When neutral Fe on the Co site (Fe_{Co}) in CoFe7 [Im-3m] (supercell of 32 atoms) is calculated with PBE, the density of states within about 0.4 eV of the Fermi level is 0.793 states/eV per atom, the spin polarisation near the Fermi level is 11.61 % and the largest spin moment on one atom is 2.508 μB. We ran PBE on Ta2V(110) [I4/mmm] (6.7 Å thick layer) and found that its calculated band gap is 0.00 eV. We ran revPBE on a Pb atom occupying an Ag lattice site (Pb_{Ag}) in AgAl5Ta2 [P4/mmm] (1 out of 4) (remark: doubtful: it includes the strain energy of another functional's geometry) and found that its substitution energy is 0.09 eV. We ran PBE+rVV10L on AgTi2(001) [I4/mmm] (17.8 Å thick layer) (remark: doubtful: it includes the strain energy of another functional's geometry) and found that its surface energy is 2.93 J/m². When a sheet of Nb2SeS3Br4 [Cm] (3 layers) is calculated with r2SCAN+D3(BJ) (remark: doubtful), the hole mass (harmonic mean over directions) is 3.033 m_e. We ran PBE on O4SnZr [I41/amd] and found that its lattice constant a is 6.857 Å, its lattice constant c is 6.893 Å, its density is 5.614 g/cm³, its mean distance to the nearest neighbour is 1.990 Å and its shortest distance between two atoms is 1.961 Å. We ran HSE06@PBE on AlAs3GaIn(10-10) [P63mc] (10.6 Å thick layer) and found that its electron affinity is 3.73 eV. When As substituting for Se (site 3 of 4) in NbW2MoSe8 [P-6m2] (1 in 24) is calculated with SevenNet-0 (machine-learned potential) (remark: doubtful: it includes the strain energy of another functional's geometry), the substitution energy is 0.88 eV. We ran r2SCAN on the (11-20) surface of Sn3SeTe2 [P-3m1] (8.9 Å film) and found that its ionization potential is 4.72 eV. We ran PBEsol+D3(BJ) on MgO2Zn(010) [Pmc21] (22.4 Å thick layer) and found that its electron affinity is 3.42 eV. We ran PBEsol on GaInMgO4(11-20) [R3m] (5.0 Å thick layer) and found that its mean distance to the nearest neighbour is 1.944 Å, its distance between the film's outermost nuclei is 3.518 Å and its shortest distance between two atoms is 1.861 Å. When HfNbSi8Ti4Zr2 [Pmm2] is calculated with PET-OMat-S (machine-learned potential), the energy of formation is -0.49 eV per atom. We ran PBE+D3(BJ) on a nanosheet of GaGeTe (gallium germanium telluride) [R-3m] (1-layer-thick film) and found that its electron affinity is 4.10 eV. We ran PBE on a neutral Cu interstitial defect (Cu_{i}) in CSi7 [P-43m] (32-site supercell, μ_Si at the Si-rich limit) and found that its defect formation energy is 0.79 eV. When neutral In on the P site (In_{P}) (next to 3 Al and 1 In) in Al2InP3 [P3m1] (supercell of 24 atoms) is calculated with PBE, the mean outward shift of the defect site's first shell of neighbours is 0.210 Å and the largest shift of a host atom is 0.218 Å. When a N atom occupying an O lattice site (N_{O}) (site 3 of 4) in CaIr3O8Sr [R3m] (1 out of 16) is calculated with PBE, the density of states within about 0.4 eV of the Fermi level is 0.462 states/eV per atom. We ran PBE+D3(BJ) on a Sb atom occupying a Sn lattice site (Sb_{Sn}) in CGeSiSn [R3m] (1 out of 7) and found that its density of states within about 0.4 eV of the Fermi level is 0.134 states/eV per atom. We ran PBE on a P atom occupying a Si lattice site (P_{Si}) (site 1 of 4) in C3Si2Sn [Cm] (1 out of 8) and found that its substitution energy is 1.87 eV. When the (100) surface of CdZn2Te3 [I-4m2] (8.8 Å film) is calculated with HSE06@PBE, the calculated band gap is 2.42 eV. We ran MACE-MPA-0 (machine-learned potential) on Pb2AlTaO6 [Fm-3m] and found that its volume is 12.5 Å³ per atom. We ran PBE on a film with its surfaces parallel to the (110) planes of InN (indium mononitride) (film thickness ~8 Å) and found that its work function is 4.46 eV. When a nanosheet of SeTeW [C2/m] (2L) is calculated with PBE+D3(BJ), the mean distance to the nearest neighbour is 2.596 Å, the height between the outermost atoms is 10.49 Å and the mean spacing of the layers is 6.707 Å. We ran PBE on the (11-20) surface of ferroelectric LiTaO3 [R3c] (7.8 Å film) and found that its surface energy is 1.27 J/m². We ran PET-OMat-S (machine-learned potential) on a Ge atom occupying a P lattice site (Ge_{P}) in HgNa4P2 [R-3m] (1 out of 8) and found that its substitution energy is 1.42 eV.